Simulation summary

Compound  Symmetry  lab value  Functional  Remark  ΔE$_{f}$ [eV/atom]
ordered AlSb$_{0.75}$P$_{0.25}$  P-43m, no. 215  -  PET-OMat-S (machine-learned potential)  -  -0.22
ordered Sc$_{0.5}$In$_{0.25}$Al$_{0.25}$N  Cm, no. 8  -  PET-OMat-S (machine-learned potential)  -  -1.13
Ti4C2GeAl  P-6m2  -  HSE06  doubtful: it includes the strain energy of another functional's geometry  -0.89
ScHfN$_{2}$  P4/mmm, no. 123  -  PBEsol  -  -2.06
InNbF$_{6}$  Fm-3m, no. 225  -  N12  -  -2.90
Ti2TaAl3  P-3m1  -  HSE06  doubtful: it includes the strain energy of another functional's geometry  -0.28
Li$_{2}$Ba$_{2}$ZrS$_{5}$  C2/m, no. 12  -  optB88-vdW  doubtful: it includes the strain energy of another functional's geometry  -1.99
In2Ga3N5  R3m  -  r2SCAN  -  -0.34
Ba$_{2}$ZnO$_{2}$ClBr  I4mm, no. 107  -  PBEsol  -  -2.28
tin ditelluride  I4/mmm, no. 139  -  SCAN+rVV10  -  -0.08
BeMgSn$_{2}$Sb$_{4}$  I-42m, no. 121  -  r2SCAN  -  -0.11
TaNb$_{2}$AsBi$_{2}$  Imm2, no. 44  -  r2SCAN  -  0.05
SnPtS$_{2}$Se$_{2}$  P3m1, no. 156  -  HSE06+D3(BJ)  doubtful: it includes the strain energy of another functional's geometry  -0.47
RbMnSe$_{2}$  I-4m2, no. 119  -  PET-OMat-S (machine-learned potential)  -  -0.70
ScZrSnC  P-6m2  -  PBEsol  -  -0.84
ordered Mg$_{0.5}$Hg$_{0.5}$S  I4$_{1}$/amd, no. 141  -  r2SCAN  -  -0.83
YW$_{2}$Si$_{2}$C  P4/mmm, no. 123  -  rSCAN  -  -0.41
Y$_{2}$PdTe  R-3m, no. 166  -  HSE06  -  -1.24
Ta$_{2}$Hf$_{5}$  I4/mmm, no. 139  -  PET-MAD-S 1.6 (machine-learned potential)  -  0.08
SrNiCuAl  R3m  -  HSE06  doubtful: it includes the strain energy of another functional's geometry  -0.29
1T-manganese(IV) oxide  -  MnO2 (pyrolusite, β, P42/mnm): formation enthalpy = -520.03 kJ/mol  BEEF-vdW  -  -1.68
ScTiW$_{4}$  F-43m, no. 216  -  AM05  doubtful: it includes the strain energy of another functional's geometry  0.08
ZrMo$_{3}$C$_{2}$N$_{2}$  Pmmm, no. 47  -  LDA  doubtful: it includes the strain energy of another functional's geometry  -0.57
Pb$_{3}$SnS$_{2}$Se$_{2}$  Cmmm, no. 65  -  r2SCAN  -  -0.60
BaZn2AgGa  I4mm  -  AM05  -  -0.23
ordered Ge$_{0.4375}$Si$_{0.5625}$  P3m1, no. 156  -  r2SCAN  -  0.03
Ag$_{2}$CaSnS$_{4}$  I-42m, no. 121  -  SevenNet-0+D3(BJ) (machine-learned potential)  doubtful: it relaxed to a cell whose proportions differ from the given one's by over 8%  -0.74
TiV$_{3}$C$_{2}$P$_{2}$  P3m1, no. 156  -  optPBE-vdW  -  -0.84
Lu2Y2GaN5  R-3m  -  HSE06  -  -1.44
Mn$_{4}$Co$_{4}$BiSb$_{3}$  P-43m, no. 215  -  PET-OMat-S (machine-learned potential)  -  -0.03
HfZrSe4  C2/m  -  rVV10  -  -1.30
ZnScSe$_{2}$  P4/mmm, no. 123  -  r2SCAN  -  -1.20